Computed values

crystal & symmetry & method & remark & top optical phonon [cm⁻¹] \\
\hline
orthorhombic TaOSe & Cmmm, No. 65 & SevenNet-0 (machine-learned potential) & without LO-TO splitting & 508 \\